Simulation summary

Calculations on a (110)-oriented surface of VNi2Zn in P4/mmm (film 9.0 angstroms in thickness) with r2SCAN yield a density of states within about 0.2 eV of the Fermi level of 0.721 states/eV per atom.

With r2SCAN, we obtain for Cs2AgCoCl6 in P-3m1 (remark: doubtful) a hole mass (harmonic mean over directions) of 4.200 m_e.

Calculations on the (001) surface of FeAl in Imma (16.3 Å film) with r2SCAN+rVV10 yield a spin polarisation near the Fermi level of -38.36 % and a largest spin moment on one atom of 2.764 μB.

With r2SCAN, we obtain for a Hf-on-Zr substitution (site 2 of 2) in Zr3V2C5 in R-3m (1-in-12 replacement) (remark: doubtful: the cells may differ in a second way, such as a distortion that only some of them made, so their differences needn't come from the stated change) a substitution energy of -0.33 eV.